Computed values

According to DFT-r2SCAN, LaPd₂Sb₂ [P4/nmm, tetragonal] has a K0 of 101 GPa.
According to DFT-r2SCAN, Hf₂NiP [P2₁/m, monoclinic] has a K0 of 176 GPa.
According to DFT-PBE, Pt₃Sn [I4/mmm, tetragonal] has a K0 of 192 GPa.
According to DFT-r2SCAN, PbPdF₆ [R-3, rhombohedral] has a K0 of 56 GPa.
According to DFT-r2SCAN, MgCr2O4 [Fd-3m] has a K0 of 188 GPa. When it is measured, the bulk modulus is 189 GPa (spinel).
At the DFT-PBE level, Ru₂B₃ [P6₃/mmc, hexagonal] shows a K0 of 303 GPa.
According to DFT-r2SCAN, LaClF2 [Cmcm] has a K0 of 59 GPa.
According to DFT-PBE, HoPt₂Ge [P6₃/mmc, hexagonal] has a K0 of 138 GPa.
At the DFT-r2SCAN level, CsNaThF₆ [R-3, rhombohedral] shows a K0 of 32 GPa.
According to DFT-r2SCAN, TaIr₅BeP [P4/mmm, tetragonal] has a K0 of 325 GPa.
At the DFT-r2SCAN level, Lu₃AgN [Pm-3m, cubic] shows a K0 of 102 GPa.
At the DFT-r2SCAN level, AgAuIn₆Bi₂ [P4mm, tetragonal] shows a K0 of 37 GPa.